We ran DFT-PBEsol on Ta2Si2CGe3 in No. 35 (remark: doubtful: the cell's symmetry or starting geometry may have kept it from a lower structure) and found that its density of states within about 0.4 eV of the Fermi level is 0.451 states/eV per atom.
We ran DFT (LDA) on Ag9CuIn2Sn4 in No. 8 and found that its density of states within about 0.4 eV of the Fermi level is 0.291 states/eV per atom.
When Mo6PbS8 in No. 148 (+3% equibiaxial strain in (0001)) is calculated with DFT-PBEsol (remark: doubtful), the density of states within about 0.4 eV of the Fermi level is 0.506 states/eV per atom.
When Ta5MoC6 in No. 12 is calculated with DFT (LDA), the density of states within about 0.4 eV of the Fermi level is 0.352 states/eV per atom.
When MoCr3O8 in No. 10 (-0.8% [001] uniaxial strain) is calculated with LAK, the density of states within about 0.4 eV of the Fermi level is 0.270 states/eV per atom, the spin polarisation near the Fermi level is 79.28 % and the largest spin moment on one atom is 2.560 μB.
When Si2CGe in P3m1 (-1% biaxial strain in the (0001) plane) is calculated with DFT-PBEsol, the density of states within about 0.4 eV of the Fermi level is 0.228 states/eV per atom, the energy relative to the unstrained cell is 2.029 meV/atom and the mean in-plane stress, positive in tension is -1.094 GPa.
We ran DFT-PBEsol on TaNbMo4P6 in Cm (-4.5% biaxial strain in the (100) plane, other dimensions held) (remark: doubtful: the average over energy may be far from the value at the Fermi level itself, and can even change the other way) and found that its density of states within about 0.4 eV of the Fermi level is 0.385 states/eV per atom.
We ran WC on MnFe2CoPt8 in No. 25 and found that its density of states within about 0.4 eV of the Fermi level is 0.826 states/eV per atom, its spin polarisation near the Fermi level is -19.06 % and its largest spin moment on one atom is 3.699 μB.
When Ti2TaNbCo8 in No. 160 (at 7.5 GPa) is calculated with DFT-PBEsol, the density of states within about 0.4 eV of the Fermi level is 1.361 states/eV per atom.
When InAuO in P-42m (at 2 GPa) is calculated with DFT-PBEsol, the density of states within about 0.4 eV of the Fermi level is 0.213 states/eV per atom.
When C14 Laves phase NbFe2 in P63/mmc (-3% biaxial strain in the (0001) plane) is calculated with DFT-PBEsol (remark: doubtful), the density of states within about 0.4 eV of the Fermi level is 1.238 states/eV per atom, the spin polarisation near the Fermi level is 6.57 %, the largest spin moment on one atom is 0.758 μB, the energy relative to the unstrained cell is 39.10 meV/atom and the mean in-plane stress, positive in tension is -17.16 GPa.
When NiAs-type MnSb in P63/mmc (spins ferromagnetic) is calculated with DFT-PBEsol, the density of states within about 0.4 eV of the Fermi level is 0.656 states/eV per atom, the spin polarisation near the Fermi level is -14.44 % and the largest spin moment on one atom is 3.395 μB. In the lab, MnSb (P63/mmc) shows an ordered moment of 3.3 μB (powder, for Mn, 293 K, form factor extrapolated to H = 0, neutron diffraction).